First-principles data

formula  system  method  remark  result
α-SiO2(0001) (quartz) with 9.7 geminal Si–OH groups per nm²  N atom (in C12H33HfN4; bonded to H, 2 C and Hf; donating an H bond to O) of reacted Hf(NEtMe)4 (turned into C12H33HfN4 (with H from the slab, on O)), areal coverage of 0.70 per square nanometer  PBEsol ΔSCF on r²SCAN+rVV10 geometries  its lab check passed, but had no case like this; other products may be lower  core-level N 1s binding energy (from the vacuum level of the adsorbate-free surface, calibrated to one measured line) 405.42 eV
β-Si3N4(0001) (6.0 NH2/nm², 6.0 NH/nm²)  surface N atom (bonded to 2 H and Si, and to Hf of the adsorbate; donating an H bond to N; 0.1 Å above the adsorbate-free surface's top heavy atom; one of 2 alike) beside the adsorbed product of the step Hf-N-H* + SiH2I2 → Hf-N-SiH2I* + HI (earlier: HfCl4 binds at N-H and loses Cl as HCl, then NH3 replaces the grafted group's Cl with NH2, releasing HCl (three times)), areal coverage of 0.67 per square nanometer  HSE06 ΔSCF on r²SCAN+rVV10 geometries  its lab check passed, but had no case like this; the product may have lower forms  core-level N 1s binding energy (from the vacuum level of the adsorbate-free surface, calibrated to one measured line) 402.16 eV; core-level N 1s binding-energy shift (relative to the substrate's own line) 1.73 eV
amorphous InGaZnO4 with 6.9 OH per nm²  N atom (in C2H7InNO; bonded to 2 C and In, and to Ga of the surface) of the adsorbed product of the step O-In(NMe2)2* + H2O → O-In(NMe2)(OH)* + HNMe2 (earlier: In(NMe2)3 monomer binds at O-H and loses NMe2 as HNMe2), coverage 0.86 per nm²  HSE06 ΔSCF on r²SCAN+rVV10 geometries  its lab check passed, but had no case like this; one small patch, and a learned potential made the glass; the surface is metastable, as it has a lower form; the product may have lower forms  core-level N 1s binding energy (from the vacuum level of the adsorbate-free surface, calibrated to one measured line) 403.91 eV
bare Ru(0001)  N atom (bonded to N and O, and to Ru of the surface) of intact adsorbed N2O, coverage 0.99 per nm²  PBEsol ΔSCF on r²SCAN+rVV10 geometries  at best metastable, as a reacted form is lower  core-level N 1s binding energy (from the Fermi level, calibrated to one measured line) 399.29 eV